Crystal & Symmetry & Method & Energy relative to the composition-weighted average of TaAs$_2$ and TaSb$_2$ in their C2/m forms [meV per atom] \\
\hline
triclinic TaSbAs & #1 & PBEsol & 36.23 \\